Simulation summary

Calculations on Li replacing Ga in GaN (charge +1, spin 3/2, about Cs symmetry, nucleus: Ga with 4 N at 1.93 to 1.96 Å, 1.96 Å from the atom with the most spin, mean of 2 alike) with PBEsol on HSE06 geometries (remark: a lower, rearranged state exists; the ground state is unsure; the isotropic part lacks core polarization) yield an isotropic hf interaction constant a of ⁶⁹Ga of -24.4 MHz and an anisotropic part (A∥ − a_iso)/2 of the ⁶⁹Ga hyperfine interaction of 0.76 MHz. With DD-PBE0 on HSE06 geometries, we obtain for Zn on Ga's site in beta-Ga2O3 in C2/m (charge 0, spin 1/2, on the Ga site with 4 O at a mean 1.84 Å, about Cs symmetry, nucleus: Ga with 6 O at 1.93 to 2.14 Å, 4.7 Å from the atom with the most spin, mean of 2 alike) (remark: the isotropic part lacks core polarization) an isotropic hf interaction constant a of ⁶⁹Ga of -3.40 MHz and an anisotropic part (A∥ − a_iso)/2 of the ⁶⁹Ga hyperfine interaction of 0.31 MHz.